We ran optB86b-vdW on a substitutional Si impurity at the Sb site in HgSbAs [P3m1, no. 156] (1 of 9 replaced) (remark: doubtful: it includes the strain energy of another functional's geometry) and found that its substitution energy is 0.37 eV. When the (110) surface of half-Heusler HfRuSb (17.7 Å thick film) is calculated with HISS (remark: doubtful: it includes the strain energy of another functional's geometry), the surface energy σ is 1.55 J/m². When HgSb2S2Cl2 [C2/m, no. 12] is calculated with PET-OMat-S (machine-learned potential) (remark: doubtful: it relaxed to a cell whose proportions differ from the given one's by over 8%), the compression modulus is 7 GPa. When a neutral Au vacancy in Ba2CaAu [P4/mmm] (32-atom cell) is calculated with r²SCAN, the mean density of states in a window of roughly ±0.4 eV centred on EF is 1.034 states/eV per atom.